First-principles data

Q: What does mBJ give for MgMoN2 (P63/mmc)?
A: The calculated offset of the smallest direct gap above Eg from the modified Becke–Johnson (mBJ) potential is 0.94 eV.

Q: What does mBJ give for rhombohedral Mg2Ca3As2Te2 (R-3m)?
A: The calculated offset of the smallest direct gap above Eg from the modified Becke–Johnson (mBJ) potential is 0.84 eV.